At the r2SCAN+rVV10 level, an unsupported (101) nanosheet comprising 4 cationic layers of orthorhombic Pca21-Hf0.5Zr0.5O2 (polar axis c, Hf and Zr in alternate planes, with 1 × (OH⁻ added on the positive face and H⁺ added on the negative face) per 37 Å² cell) (remark: not checked against measurements; sensitive to the arrangement of H) shows an E_vac(P+ face) − E_vac(P− face) of -0.21 eV and an ionisation potential shift relative to the clean slab (measured from the bulk valence band maximum, averaged over the two faces) of -0.10 eV.
According to PBEsol on r2SCAN+rVV10 geometries, a free-standing (111) film of 5 cation layers cut from polar orthorhombic (Pca21) ZrO2 (polar axis c, with 1 HCl taken up on each face per 46 Å² cell) (remark: not checked against measurements; it may have no barrier to the lower form; sensitive to the arrangement of H; only metastable) has an E_vac(P+ face) − E_vac(P− face) of -2.31 eV.
According to r2SCAN on r2SCAN+rVV10 geometries, an unsupported (011) nanosheet comprising 8 cationic layers of orthorhombic Pca21-HfO2 (polar axis c, with 2 H2O taken up on each face per 37 Å² cell) (remark: not checked against measurements; sensitive to the arrangement of H) has an E_vac(P+ face) − E_vac(P− face) of -2.44 eV.